When LaNiPdAs2 in I-4m2 (+1.5% biaxial strain in the (110) plane, other dimensions held) is calculated with PBEsol, the DOS within ~0.2 eV of E_F is 0.420 states/eV per atom, the energy difference ΔE with respect to the unstrained lattice is 6.263 meV per atom and the mean in-plane stress (negative in compression) is 3.518 GPa.

When Mn in R-3m is calculated with SCAN, the DOS within ~0.2 eV of E_F is 1.251 states/eV per atom and the average Fermi velocity is 2.936 10⁵ m/s.

When LuNi4Sn in F-43m is calculated with HSE06, the DOS within ~0.2 eV of E_F is 0.487 states/eV per atom.

When TlAs in P4/nmm is calculated with r²SCAN+rVV10 (remark: doubtful), the DOS within ~0.2 eV of E_F is 0.415 states/eV per atom.